Q: What does BLYP+SOC give for NaIrF₆ (space group No. 148)?
A: The maximum site-projected spin moment is 0.785 μB and the largest single-atom μ_orb (magnitude) is 0.316 μB.